potassium hexafluoroosmate(V) (No. 148), (11-20) slab, 3.8 Å thick film by DFT-PBEsol → surface energy σ 0.07 J m⁻²
RuRh2 (11-20) (No. 164), 6.7 Å thick film by DFT-PBEsol → surface energy σ 3.02 J m⁻²
Nb6Mo5Cu (001) (No. 71), 20.2 Å thick film by PET-OMat-S (machine-learned potential) → surface energy σ 2.56 J m⁻²
La3Pt2NiIn3 (10-10) (No. 189), 19.7 Å thick film by r²SCAN+rVV10 → surface energy σ 1.39 J m⁻²
CaCuSn (P4/nmm), (100) surface, 11.1 Å film by DFT-HSE06 (remark: doubtful: it includes the strain energy of another functional's geometry) → surface energy σ 0.81 J m⁻²
Pb2CdTe3 (001) (No. 71), 19.9 Å thick film by r²SCAN+rVV10 → surface energy σ 0.51 J m⁻²
CaCd2 (P63/mmc), (10-10) surface, 10.3 Å film by DFT-PBEsol → surface energy σ 0.78 J m⁻²
Hf2Co3Ge (P63/mmc), (10-10) surface, 12.9 Å film by DFT-HSE06 (remark: doubtful: it includes the strain energy of another functional's geometry) → surface energy σ 2.56 J m⁻²
BaAg2SiS2Te2 (100) (No. 5), 14.2 Å thick film by PET-OMat-S (machine-learned potential) (remark: doubtful: the cells may differ in a second way, such as a distortion that only some of them made, so their differences needn't come from the stated change) → surface energy σ 0.12 J m⁻²
Rb2AcOsO6 (110) (No. 225), 9.2 Å thick film by DFT-PBEsol → surface energy σ 0.79 J m⁻²
CoPt4Ni (110) (No. 123), 5.7 Å thick film by EAM (force field) → surface energy σ 2.43 J m⁻²
Sr2AgAl (010) (No. 11), 7.0 Å thick film by DFT (LDA) → surface energy σ 0.86 J m⁻²